Formula, Space group, Method, Remark, D(E) averaged from about 0.4 eV below to about 0.4 eV above EF [states/eV per atom]
LiLaBi₂O₇, I4̄m2, revPBE, doubtful, 0.117